We ran DFT-r2SCAN on FeNi4Al in C2/m, No. 12 and found that its energy of formation is -0.23 eV/atom. When Ag2CuSn in F-43m, No. 216 is calculated with DFT-r2SCAN, the energy of formation is 0.12 eV/atom. We ran DFT-r2SCAN on Ca3LaAg2 in Pmc2_1, No. 26 and found that its energy of formation is -0.18 eV/atom. When Tl2NdSmSe4 in P2/m, No. 10 is calculated with r²SCAN+rVV10, the energy of formation is -1.59 eV/atom. We ran r²SCAN+rVV10 on ordered CaTe0.5Se0.5 in R-3m, No. 166 and found that its energy of formation is -2.11 eV/atom. When Na3Rh3SnO8 in R-3m, No. 166 is calculated with DFT-r2SCAN, the energy of formation is -1.41 eV/atom. We ran DFT-r2SCAN on Ti4V2Ge3C3 in C2/c, No. 15 and found that its energy of formation is -0.77 eV/atom. We ran r²SCAN+U on NaAl2WO6 in C2/c, No. 15 and found that its energy of formation is -2.73 eV/atom.